KYSiS4 [P21, no. 4], hafnium incorporated on the yttrium sublattice, substituted fraction x = 1/4; r2SCAN meta-GGA; substitution energy 2.87 eV
AgPS [Pnma, no. 62], selenium incorporated on the sulfur sublattice, substituted fraction x = 1/8; DFT (PBEsol); substitution energy 0.29 eV
two-layer pseudowollastonite (CaSiO3) [C2/c], Zn substituting for Si (site 2 of 2), 1 in 6; r2SCAN+rVV10 (remark: doubtful: it includes the strain energy of another functional's geometry); substitution energy 9.02 eV
CuAu-I-type MnPd, lead incorporated on the manganese sublattice, substituted fraction x = 1/16; r2SCAN+rVV10 (remark: doubtful: it includes the strain energy of another functional's geometry); substitution energy 0.80 eV
Ga4AlP2Sb3 [R3m, no. 160], cadmium incorporated on the gallium sublattice (site 3 of 4), substituted fraction x = 1/16; MACE-MPA-0 (machine-learned potential); substitution energy 0.13 eV
Nb2Pd [P4/nmm, no. 129], hafnium incorporated on the niobium sublattice (next to 13 Nb and 1 Pd), substituted fraction x = 1/16; rev-vdW-DF2 (remark: doubtful: it includes the strain energy of another functional's geometry); substitution energy 0.24 eV
C54 TiSi2 [Fddd, no. 70], ruthenium incorporated on the silicon sublattice, substituted fraction x = 1/24; PET-OMat-S (machine-learned potential); substitution energy 0.93 eV
Cs4PtO4 [I4/m], F substituting for O, 1 in 16; r2SCAN+D3(BJ) (remark: doubtful: it includes the strain energy of another functional's geometry); substitution energy -2.39 eV